Computed values

With PBEsol ΔSCF on r²SCAN+rVV10 geometries, we obtain for a surface Ta atom (bonded to 10 Ta, and to 2 Cl and W of the adsorbate; 0.1 Å above the adsorbate-free surface's top heavy atom) beside the adsorbed product of the step WCl4* → WCl3* + Cl* (earlier: WCl5 dissociates at its bond to Cl) on pristine tantalum (110) substrate (θ = 0.81 nm⁻²) (remark: its lab check passed, but had no case like this; the product may have lower forms) a Ta 4f7/2 core-level binding energy (CLBE, Fermi-level reference, aligned to one measured peak) of 22.34 eV and a Ta 4f7/2 BE shift from the substrate signal of 0.78 eV.